Simulation summary

| Formula | Symmetry | Case | Method | Remark | Result |
|---|---|---|---|---|---|
| Bi1 Sc1 Zr1 | I4/mmm | Hf$_{\mathrm{Zr}}$, sublattice concentration 1/10 | PET-MAD-S 1.6 (machine-learned potential) | - | substitutional energy 0.32 eV |
| Mg2PN3 | Cmc21 | Mn substituting for Mg, 1 in 16 | hybrid DFT (HSE06) | - | a-axis lattice constant 9.712 Å; unit cell dimension b 5.647 Å; cell parameter along the c axis 4.717 Å; average distance from the dopant site to its 4 nearest neighbors 2.129 Å; ΔV/V (per-atom volumes) 0.312 % |
| Ti$_{4}$GaC$_{3}$ MAX phase | - | N$_{\mathrm{C}}$ (site 2 of 2), x_N = 5.56% | hybrid DFT (HSE06) | - | electronic DOS in a window of about ±0.4 eV centered on the Fermi energy 0.197 states/eV per atom |
| Ba1 Ca1 Se4 Sr2 | P2/m | Te$_{\mathrm{Se}}$ (next to 2 Ba, 1 Ca and 3 Sr), sublattice concentration 1/16 | PET-OMat-S (machine-learned potential) | - | substitutional energy 0.82 eV |
| Ti2CuAl | P3m1 | neutral Ti vacancy (site 4 of 4), 32-atom cell | DFT (r2SCAN) | - | electronic DOS in a window of about ±0.4 eV centered on the Fermi energy 0.796 states/eV per atom |
| C1 Cu1 N1 S1 | P6$_{3}$mc | Se$_{\mathrm{N}}$, sublattice concentration 1/8 | DFT (r2SCAN) | - | a-axis lattice constant 3.794 Å; cell parameter along the c axis 11.11 Å; mean nearest-neighbor distance d$_{NN}$ of the dopant site 1.706 Å; ΔV/V (per-atom volumes) 2.168 % |
| Ag1 Mg2 Y1 | F$\bar{4}$3m | neutral Y$_{\mathrm{Mg}}$ (next to 4 Mg and 4 Y), supercell size: 32 atoms | MS-PBEl | - | electronic DOS in a window of about ±0.4 eV centered on the Fermi energy 0.533 states/eV per atom |
| Cl4 O1 Ru1 Tl1 | - | 2D sheet | optPBE-vdW | - | electron work function 6.72 eV |
| layered LiNbO$_{2}$ | - | As$_{\mathrm{O}}$, sublattice concentration 1/16 | SevenNet-l3i5 (machine-learned potential) | - | substitutional energy 6.14 eV |
| Co1 Ga1 Ge1 Ru1 | F$\bar{4}$3m | (110)-oriented surface, film 6.2 angstroms in thickness | DFT (PBEsol) | - | electron work function 4.88 eV |
| Ge2 In3 Mg3 Ni1 | P$\bar{6}$2m | - | MACE-MPA-0 (machine-learned potential) | - | G$_{Hill}$ 13.26 GPa; Young's modulus (Voigt–Reuss–Hill average) 36.79 GPa; elastic stiffness c11 69.78 GPa; elastic stiffness c12 49.00 GPa; elastic stiffness c13 47.14 GPa; elastic stiffness c33 65.34 GPa |
| Ni1 O2 Pt1 | - | slab model of the (11$\bar{2}$0) surface, ~7 Å thick, indexed on the ordered crystal's axes, outermost Ni replaced by Cr | hybrid DFT (HSE06) | - | electron work function 4.30 eV |
| Ca2 O5 W1 | C2 | (001)-oriented surface, film 10.7 angstroms in thickness | BLYP | - | E$_{vac}$ − E$_{VBM}$ 4.90 eV |
| 2H-YCuO$_{2}$ | P6$_{3}$/mmc | H$_{\mathrm{O}}$, sublattice concentration 1/16 | SevenNet-0 (machine-learned potential) | - | substitutional energy 4.01 eV |
| Al1 Au2 Sr2 | C2/m | neutral V$_{\mathrm{Sr}}$ (8-fold site), 30-atom cell, chemical potentials of the pure elements | mBEEF | doubtful: it includes the strain energy of another functional's geometry | E$_{f}$ 1.56 eV |
| TaNbN | P-3m1 | - | DFT (r2SCAN) | - | electronic DOS in a window of about ±0.4 eV centered on the Fermi energy 0.429 states/eV per atom |